- ferroelectric LiTaO3 [R3c], B substituting for Li, 1 in 8: PET-OMat-S (machine-learned potential) energy of substitution 3.67 eV
- Nb<sub>2</sub>WMo<sub>4</sub> [R3m, no. 160], Nb-site Ta (site 1 of 2), 1 in 8: GGA-PBEsol energy of substitution -0.12 eV
- Hf<sub>3</sub>Ti<sub>2</sub>Se<sub>8</sub>Te<sub>2</sub>, Se-site S (site 1 of 8) in a sheet, 1 in 16: HSE06 hybrid DFT (remark: doubtful: it includes the strain energy of another functional's geometry) energy of substitution -0.24 eV
- BaZrAs<sub>2</sub>O<sub>8</sub> [P-3, no. 147], As-site Ti, 1 in 6: r2SCAN meta-GGA energy of substitution -2.74 eV
- L12 Pt<sub>3</sub>Ag, Ag-site Pb, 1 in 8: PET-OMat-S (machine-learned potential) energy of substitution -0.15 eV
- Sc<sub>2</sub>Te<sub>3</sub> (scandium sesquitelluride) [P-1, no. 2], Te-site Sb (4-fold site), 1 in 18: DFT-LDA (remark: doubtful: it includes the strain energy of another functional's geometry) energy of substitution 1.55 eV
- MgZr<sub>3</sub>N [Pm-3m, no. 221], N-site As, 1 in 8: HSE06 hybrid DFT energy of substitution 3.82 eV
- Al3BP3As [Pmm2], Se substituting for As, 1 in 4: r2SCAN+D3(BJ) energy of substitution 0.18 eV
- Hf4Nb2Al3C3 [C2/c], In substituting for Al (site 2 of 2), 1 in 6: vdW-DF-cx (remark: doubtful: it includes the strain energy of another functional's geometry) energy of substitution 0.15 eV
- MgCu<sub>2</sub>V<sub>2</sub>O<sub>8</sub> [C2/m, no. 12], vanadium-site Nb, 1 in 4: BEEF-vdW (remark: not the ground state; doubtful: it includes the strain energy of another functional's geometry) energy of substitution -1.10 eV
- La<sub>2</sub>STe<sub>2</sub> [Cmc2<sub>1</sub>, no. 36], Te-site Sb (10-fold site), 1 in 12: r2SCAN meta-GGA energy of substitution 2.05 eV
- Ti<sub>2</sub>NbIn [Fm-3m, no. 225], Ti-site Mn, 1 in 16: r2SCAN+rVV10 (remark: doubtful: the cells may be in different spin or electronic states, so their differences needn't come from the stated change) energy of substitution 0.06 eV